{"formula": "SiCl2I2* on Si-terminated t-WSi2(112)", "xc": "detailed balance with unit sticking on rev-vdW-DF2", "remark": "this method missed its lab check on binding energies; an adsorbate has partly split", "log10 of the desorption rate constant in s⁻¹ (200 °C)": -1.2, "log10 of the desorption rate constant in s⁻¹ (300 °C)": 1.8, "log10 of the desorption rate constant in s⁻¹ (400 °C)": 3.8}
{"formula": "gaseous CCl2I⁺", "case": "singlet, cation of: dichloroiodomethyl radical", "xc": "ωB97X-D3(BJ)", "C-Cl distance (center to ligand) [Å]": 1.644, "C-I distance [Å]": 2.002, "Cl-C-Cl angle [degrees]": 119, "Cl-C-I angle [degrees]": 121}
{"formula": "N on O's site in amorphous In-Zn oxide (In:Zn = 1:3)", "case": "at an O site originally bonded to Zn at 1.92 Å, Zn at 2.15 Å, In at 2.17 Å, In at 2.43 Å, Fermi level at the conduction band minimum, against ½N2 and ½O2", "xc": "HISS", "remark": "a learned potential made the glass; not checked against measurements, and a related check on crystals missed; one site in one model", "formation energy (charge +1) [eV]": 6.04}
{"formula": "SiH(a) → H(a) + Si(a) on the (110) face of molybdenum precovered with silicon at 14.3 atoms/nm²", "case": "1.12 nm² cell", "xc": "harmonic transition-state theory on rev-vdW-DF2", "remark": "this method missed its lab check on clean surfaces' barriers; the surface itself rearranges; the layer rearranges into a higher form than its reference, and a lower one may exist", "log10 of the backward rate constant in s⁻¹ (300 °C, per site at unit coverages)": 8.0}
{"formula": "SiBr2N(CH3)2* → N(CH3)2* + SiBr2* on Si-terminated TaSi2(10-12)", "xc": "optB88-vdW//rev-vdW-DF2", "remark": "the same calculation in rev-vdW-DF2 missed its lab check", "activation barrier from the adsorbed reactant [eV]": 0.77}
{"formula": "bare Ru(0001)", "case": "reaction SiMe2Cl2 → C2H5Cl2Si* + H* (by C-H scission; SiMe2Cl2 = dichlorodimethylsilane), 1.01 nm² cell", "xc": "r²SCAN+rVV10", "C-H distance at the transition state (a bond that the reaction breaks) [Å]": 1.40, "lower bound on the transition state's imaginary frequency [cm-1]": 821, "zero-point correction to the transition-state energy (relative to the separated reactants) [eV]": -0.15}
{"formula": "hydroxylated α-cristobalite SiO2(101) with 4.9 single silanols per nm²", "case": "reaction O-H* + GaMe3 → O-GaMe2* + CH4 (first ligand exchange), 1.63 nm² cell", "xc": "r²SCAN+rVV10", "remark": "not checked against measurements", "adsorption energy before reaction (negative if bound) [eV]": -0.80, "reaction energy (from the separated reactants to the separated products) [eV]": -1.45, "reaction energy (from the separated reactants to the separated products, at the best site found) [eV]": -1.80, "reaction energy (from the separated reactants to the adsorbed products, before desorption) [eV]": -1.67, "desorption energy of the gaseous product [eV]": 0.22}
{"formula": "Al", "sg": "Fm-3m", "case": "Sn_Al at the 1/2⟨110⟩ edge dislocation, Burgers vector 1/2⟨110⟩, line along ⟨112⟩, glide plane (111), one defect per 9.8 Å of line", "xc": "DFT (PBEsol)", "distance from Sn to its nearest atom (at the core) [Å]": 2.83, "Löwdin charge of Sn (at the core) [e]": 0.14, "distance of its best site from the core's centre [Å]": 1.5, "excess Voronoi volume of its best site in the clean core [%]": 7.4}
{"formula": "monoclinic HfO2", "case": "hafnium-site silicon neighboring the oxygen vacancy, charge -2, on the O site with 3 Hf at 2.04 to 2.14 Å", "xc": "DFT (r2SCAN)", "remark": "such values missed their lab check", "initial-state O 1s binding-energy shift from the perfect crystal (one atom 2.0 Å from the defect's centre) [eV]": 0.08, "initial-state O 1s binding-energy shift from the perfect crystal (one atom 2.2 Å from the defect's centre) [eV]": -0.19, "initial-state O 1s binding-energy shift from the perfect crystal (one atom 2.9 Å from the defect's centre, the 3rd highest in value of 3 sorts there) [eV]": -1.10, "initial-state O 1s binding-energy shift from the perfect crystal (one atom 2.9 Å from the defect's centre, the 2nd highest in value of 3 sorts there) [eV]": -0.92, "initial-state O 1s binding-energy shift from the perfect crystal (one atom 2.9 Å from the defect's centre, the highest in value of 3 sorts there) [eV]": -0.17, "initial-state O 1s binding-energy shift from the perfect crystal (one atom 3.0 Å from the defect's centre, the lower in value of 2 sorts there) [eV]": -0.29}
{"formula": "Sc substituting for one Co atom at a depth of 0.7 Å in Si-terminated CoSi2(111)", "case": "Sc relaxes off the site", "xc": "rev-vdW-DF2", "remark": "this method missed its lab check on pure metals; the thin clean slab is slightly more stable with its upper planes slid; metastable, as a structure with a displaced host atom lies lower", "substitution energy (Sc taken from solid Sc, Co returned to ferromagnetic solid Co) [eV]": 0.62}
{"formula": "α-Al2O3", "case": "oxygen-site nitrogen, charge 0, spin 1/2, about C2 symmetry, nucleus: O with 4 Al at 1.85 to 1.98 Å, 2.73 Å from the atom with the most spin, mean of 2 alike", "xc": "r²SCAN on HSE06 geometries", "quadrupole coupling eQVzz/h of ¹⁷O [MHz]": 2.36, "net spin on the atom (in its Voronoi cell) [electrons]": 0.013}
{"formula": "gas-phase ion-pair formation e⁻ + BMe2Et → BMe2⁺ + C2H5⁻ + e⁻", "xc": "B2GP-PLYP-D3(BJ)//ωB97X-D3(BJ)", "remark": "not checked against measurements", "thermochemical threshold energy at 0 K [eV]": 10.49}
{"formula": "w-GaN:In with In at 33.3% of cation sites", "case": "stress-free, one quasi-random Ga32In16N48 cell, single domain", "xc": "r²SCAN+rVV10", "remark": "not checked against measurements", "elastic constant C11 [GPa]": 303, "elastic constant C12 [GPa]": 128, "elastic constant C13 [GPa]": 100, "elastic constant C33 [GPa]": 328, "elastic constant C44 [GPa]": 76}
{"formula": "Si", "case": "gallium substitutional neighboring a lithium interstitial defect, in its lowest form at each charge", "xc": "DFT (r2SCAN)", "lowest principal value of the elastic dipole (positive if it expands the crystal) (charge 0) [eV]": 4.9, "middle principal value of the elastic dipole (positive if it expands the crystal) (charge 0) [eV]": 4.9, "highest principal value of the elastic dipole (positive if it expands the crystal) (charge 0) [eV]": 5.5}
{"formula": "wz-ZnO", "case": "(0001) film at +2% biaxial strain", "xc": "DFT (LDA)", "remark": "not checked against measurements", "longitudinal sound speed along c at open circuit [km/s]": 6.18}
{"formula": "a-In–Ga–Zn–O with cation ratio In:Ga:Zn = 4:1:1", "case": "O atom (of a hydroxyl; neighbours In at 2.12 Å (which has 6 O), In at 2.12 Å (5 O), In at 2.38 Å (6 O); H at 0.978 Å; 0.98 Å from the defect) at interstitial H (charge +1; as a hydroxyl; nearest metals In at 2.3 Å, In at 2.6 Å, Zn at 2.6 Å, In at 2.6 Å and In at 2.8 Å)", "xc": "LAK on r²SCAN geometries", "remark": "such values missed their lab check; a learned potential made the glass", "quadrupole coupling C_Q of ¹⁷O [MHz]": -5.34, "field-gradient asymmetry η": 0.36}
{"formula": "InGaZnO4 in a low-density amorphous state at 5.53 g/cm³", "case": "Ga atom (bonded to 4 O; 2.42 Å from the defect) at an O vacancy holding two H (charge +2; as one H on metal and a hydroxyl; the missing O was bonded to 2 In and 1 Zn; nearest metals In at 2.1 Å, In at 2.1 Å, Zn at 2.6 Å, Zn at 3.6 Å and Zn at 3.6 Å)", "xc": "LAK on r²SCAN geometries", "remark": "such values missed their lab check; a learned potential made the glass", "quadrupole coupling C_Q of ⁷¹Ga [MHz]": -22.8}
{"formula": "Mg-substituted ZnO in the rocksalt structure (Mg cation-site fraction 41.7%)", "case": "stress-free, one quasi-random Zn28Mg20O48 cell", "xc": "HSE06 on r²SCAN+rVV10 geometries", "remark": "this method missed its lab check", "theoretical band gap (counting any defect levels) [eV]": 3.75}
{"formula": "F-43m SiGe containing 2.2×10²⁰ cm⁻³ of Ga_Si defects (0.926% of Si sites)", "case": "ordered alloy, periodic array of neutral dopants, at the undoped r2SCAN lattice, no spin-orbit coupling", "xc": "DFT (r2SCAN)", "remark": "not checked against measurements", "dopant scattering potential for holes (rms matrix element times cell volume, between states 0.38 Å⁻¹ apart and 0.14 eV from the band edge) [eV Å³]": 95}
{"formula": "gas-phase reaction CBr → C + Br", "xc": "a collision-limit estimate on ωB97M(2)//PBE0-D3(BJ)", "remark": "not checked against measurements", "log10 of an upper bound on the high-pressure rate constant in s⁻¹ (200 °C)": -20.3, "log10 of an upper bound on the high-pressure rate constant in s⁻¹ (300 °C)": -14.1, "log10 of an upper bound on the high-pressure rate constant in s⁻¹ (400 °C)": -9.8}
{"formula": "gaseous RuO(C2H5)Cp(CO)", "xc": "PBE0-D3(BJ)//ωB97X-D3(BJ)", "remark": "the singlet is spin-contaminated, so the true gap may be twice this", "energy of the singlet relative to the triplet [kJ/mol]": 10.4}
{"formula": "H2O* dissociation into OH* and H* on Al-terminated RuAl(100) with 20.5 preadsorbed O atoms per nm²", "case": "1.07 nm² cell", "xc": "harmonic transition-state theory on r²SCAN+rVV10//rev-vdW-DF2", "remark": "the same calculation in rev-vdW-DF2 missed its lab check on clean surfaces' barriers; the surface itself rearranges; an adsorbed state may be short-lived; the layer rearranges into a higher form than its reference, and a lower one may exist; the layer has a lower arrangement that the search missed; the barrier may be too high, as the path starts above the reactants' lowest state; may include a further rebuilding of the surface", "log10 of the backward rate constant in s⁻¹ (300 °C, per site at unit coverages)": -26.4}
{"formula": "BH3_ads on cobalt (0001)", "xc": "optB88-vdW//rev-vdW-DF2", "remark": "the same calculation in rev-vdW-DF2 missed its lab check on binding energies", "harmonic free energy of adsorption at 10 Pa (200 °C) [eV]": -0.97, "harmonic free energy of adsorption at 10 Pa (300 °C) [eV]": -0.72, "harmonic free energy of adsorption at 10 Pa (400 °C) [eV]": -0.47}
{"formula": "aqueous-phase Si–O bond scission in the SiO2 cluster model Si(OH)3-OSi(OH)3 by HF in the presence of HCl", "case": "3 further explicit waters, etchant at 1 mol/L, its parts already together, associative path", "xc": "ωB97M-V/SMD//B3LYP-D4", "remark": "this method missed its lab check", "Gibbs energy barrier at 25 °C (largest rise from the reactants or any minimum reached first) [kJ/mol]": 48.8, "log10 of the Eyring rate per bond in s⁻¹ (25 °C, 1 mol/L of preassociated etchant)": 4.2}